Calculated properties

| Formula | Space group | Case | Method | Remark | Result |
|---|---|---|---|---|---|
| monoclinic MnRhCl6 | C2, #5 | sheet, 1-layer slab | r2SCAN+rVV10 | - | mean distance to the nearest neighbour 2.322 Å; height between the outermost atoms 2.822 Å; lattice constant a 6.052 Å; lattice constant b 10.24 Å |
| BaVAs2O8 | C2/m | (100) surface, 12.3 Å film | PBEsol | - | net moment 0.03 μB/atom |
| tetragonal NiCu5In2 | P4/mmm, #123 | - | HSEsol | - | density of states within about 0.4 eV of the Fermi level 0.281 states/eV per atom |
| beta-Al2TiO5 | Cmcm, #63 | Sb on the Ti site (SbTi), site fraction 1/6 | r2SCAN+rVV10 | - | net spin moment of the cell 1 μB; largest spin moment on one atom 0.146 μB |
| orthorhombic ordered In0.25Al0.75As | Pmm2, #25 | Hg on the Al site (HgAl) (site 2 of 2), site fraction 1/12 | r2SCAN | - | computed widest gap near the Fermi level 1.452 eV; computed gap between filled and empty levels 0.000 eV |
| rhombohedral SrMg2Zn2In2 | R-3m, #166 | (11-20) slab, 11.5 Å thick layer | GAM | - | computed band gap 0.00 eV |
| monoclinic InSbSTe2 | Pm, #6 | sheet, 1-layer slab | r2SCAN+D3(BJ)-ATM+SOC | doubtful | electron affinity 4.85 eV |
| UCuGe | P-6m2 | (11-20) surface, 10.2 Å film | optPBE-vdW | - | density of states within about 0.2 eV of the Fermi level 2.074 states/eV per atom; spin polarisation near the Fermi level 68.98 %; largest spin moment on one atom 2.429 μB |
| NbTeBr3 | P2/c | - | PBEsol+DMFT | - | largest lasting moment of a d shell in the paramagnet 0.044 μB; largest instantaneous moment of a d shell 1.592 μB |
| BaAuGa | P213 | (001) surface, 6.9 Å film | r2SCAN+SOC | - | work function 2.82 eV |
| wurtzite-derived Mg2SbN3 | - | (100) slab, 5.1 Å thick layer | vdW-DF3-opt2 | - | ionization energy 4.88 eV |
| cubic UNi4Zn | F-43m, #216 | Lu on the U site (LuU), site fraction 1/4 | PBEsol | - | density of states within about 0.4 eV of the Fermi level 1.043 states/eV per atom |
| YFeB | P4/nmm | neutral B vacancy, 24-atom cell | PBEsol | - | mean outward shift of the defect site's first shell of neighbours -0.075 Å; largest shift of a host atom 0.118 Å |
| BaPdAgZn | R3m | - | r2SCAN | - | energy of formation -0.42 eV/atom |
| tetragonal Y3Ag2Al | P4/mmm, #123 | (110) slab, 10.1 Å thick layer | PBEsol | - | density of states within about 0.2 eV of the Fermi level 0.939 states/eV per atom |
| tetragonal Pt12PdIn3 | P4/mmm, #123 | Mg on the In site (MgIn) (site 1 of 2), site fraction 1/6 | r2SCAN | - | lattice constant a 3.994 Å; lattice constant c 15.85 Å; mean distance from the doped site to its 12 nearest neighbours 2.805 Å; change in volume per atom -0.787 % |
| HfZr3S6 | C2/m | Te substituting for S (site 2 of 2), 1 in 18 | GFN1-xTB (tight binding) | doubtful: the cells may differ in a second way, such as a distortion that only some of them made, so their differences needn't come from the stated change | density of states within about 0.4 eV of the Fermi level 1.912 states/eV per atom |
| rhombohedral HgPbO3 | R-3, #148 | (11-20) slab, 11.6 Å thick layer | SCAN | - | computed band gap 0.22 eV |
| orthorhombic Sr3As2 | Immm, #71 | (100) slab, 13.7 Å thick layer | PBEsol | - | surface energy 0.75 J/m2 |
| monoclinic CsBeCl3 | C2/m, #12 | (110) slab, 20.9 Å thick layer | TASK | - | ionization energy 6.91 eV |
| Hf3Ti7Ga3Sb3 | P-62m | Ge substituting for Sb, 1 in 6 | HSE06 | - | substitution energy -0.41 eV |
| triclinic Na4CoO4 | P-1, #2 | - | r2SCAN+rVV10 | not the ground state | largest spin moment on one atom 3.068 μB |
| rhombohedral CaSnO3 | R-3, #148 | Sc on the Sn site (ScSn), site fraction 1/8 | HSE06 | doubtful: it includes the strain energy of another functional's geometry | substitution energy -1.85 eV |
| CoCl3 | - | neutral Co vacancy (VCo) in a sheet, 32-site supercell | mBEEF | - | electron affinity 7.57 eV |
| monoclinic ordered Ga0.75Al0.25P0.25As0.75 | Pc, #7 | neutral As vacancy (VAs) (next to 2 Al and 2 Ga), 32-site supercell | r2SCAN | - | mean outward shift of the defect site's first shell of neighbours -0.093 Å; largest shift of a host atom 0.696 Å |
| cubic K2NaCoN6O12 | Fm-3, #202 | neutral interstitial H atom (H_i), 44-site supercell | r2SCAN | - | computed gap between filled and empty levels 1.397 eV |
| cubic VAu3 | Pm-3m, #221 | - | r2SCAN | doubtful | density of states within about 0.4 eV of the Fermi level 0.854 states/eV per atom |
| VTa3NbC5 | R3m | neutral Ta vacancy (site 2 of 3), 40-atom cell | HSE12s | - | density of states within about 0.4 eV of the Fermi level 0.259 states/eV per atom |
| hexagonal HfNiGe | P6_3mc, #186 | (10-10) slab, 3.5 Å thick layer | PBEsol | - | density of states within about 0.2 eV of the Fermi level 1.405 states/eV per atom |
| monoclinic ordered La2CoSi1.5Ge0.5 | Cm, #8 | - | PET-OMat-S (machine-learned potential) | - | volume 22.5 Å³/atom |
| orthorhombic V3Ru | Cmcm, #63 | (001) slab, 10.4 Å thick layer | LDA | - | density of states within about 0.2 eV of the Fermi level 0.998 states/eV per atom |
| trigonal ordered Cd0.75Hg0.25S0.5Te0.5 | P3m1, #156 | (11-20) slab, 4.4 Å thick layer | BEEF-vdW | - | electron affinity 3.83 eV |